## isolated system of one neutral hydrogen atom and one neutral iodine atom, lowest state found, impact parameter b = 0, vs. E_cm
scalar-relativistic PBE0 results
remark: not checked against measurements
distance of closest approach (at 1 eV): 1.160 Å
distance of closest approach (at 3 eV): 1.099 Å
distance of closest approach (at 10 eV): 0.965 Å
distance of closest approach (at 30 eV): 0.781 Å
distance of closest approach (at 100 eV): 0.544 Å
distance of closest approach (at 300 eV): 0.3614 Å

## C in fcc Ir (at the Σ7 (321)[1̄11] STGB), interstitial solute, 3.62×10¹⁴ atoms/cm²
LAK + Landauer transport results
remark: the same calculation in r2SCAN missed its lab check on pure metals' clean boundaries; the functionals differ widely on the added resistance; may not be converged
specific resistance added to the clean boundary's: -0.107 fΩ m²
specific resistance: 0.709 fΩ m²
mean electron reflection probability: 58.3 %
Landauer conductance per area: 0.8226 ×10¹⁵ S/m²

## m-zirconium dioxide, Cᵢ defect, most stable geometry for each charge state
HSE06 results
remark: not checked against measurements
relaxation volume (charge +4, Fermi level at the valence band top): 15.5 Å³
relaxation volume (charge +4, Fermi level at the conduction band bottom): 13.2 Å³
slope of the formation energy with tensile biaxial strain in the (001) plane (charge +4, Fermi level at the valence band top): 38 meV/%
slope of the formation energy with tensile strain under uniaxial stress along [100] (charge +4, Fermi level at the valence band top): -53 meV/%

## H₃O⁺-assisted cleavage of the Si–O bond by HF in water for the Si(OSiH₃)F₂-OSiH₃ cluster model of SiO₂, microsolvated by 3 additional H2O, c(preassociated etchant) = 1 mol/L, associative path
ωB97M-V/SMD//B3LYP-D4 results
remark: this method missed its lab check; the change with temperature is unreliable
Gibbs energy barrier at 80 °C (largest rise from the reactants or any minimum reached first): 58.6 kJ/mol
log10 of the Eyring rate per bond in s⁻¹ (80 °C, 1 mol/L of preassociated etchant): 4.2